Calculated properties

α-cristobalite silicon dioxide (101), 8.0 Å film | GGA-PBE | E_vac − E_VBM 8.6 eV [experimental value: SiO2 (amorphous): ionisation energy 9.4 eV]
BP (boron monophosphide), thin (110)-oriented layer, about 8 Å thick, with N for the outermost P | LDA | E_vac − E_VBM 5.3 eV